- YCo4Ga (Cmmm), (010) surface: r²SCAN E_surf 1.59 J m-2
- chalcopyrite MgSiP2, (110) surface: r²SCAN+rVV10 ionization potential (IP) 5.66 eV
- Nb6MgO16 (P1): r²SCAN E_f -2.89 eV atom⁻¹
- CoO2H (Pnma): r²SCAN+rVV10 density ρ 4.96 g/cm3, signed distance to the hull of all other phases (positive above) 9 meV/atom, atomization energy per atom 4.55 eV atom⁻¹; vs experiment: CoO2H (R-3m): density 4.72 g/cm³
- NbNOF6 (P4_2cm): r²SCAN+rVV10 atomic volume 14.5 Å3/atom
- Mg2Ga2C5N10 (P-1): r²SCANh (remark: without LO-TO splitting) ω_max(Γ) 2342 cm-1
- HgEr (Pm-3m): r²SCAN E_f -0.58 eV atom⁻¹
- Co2CuO4 (I4_1/amd): r²SCAN+U largest site-resolved magnetic moment 0.67 Bohr magnetons, μ_0M_s 0.00 T, energy change from FM to the most stable non-FM ordering -17 meV per magnetic atom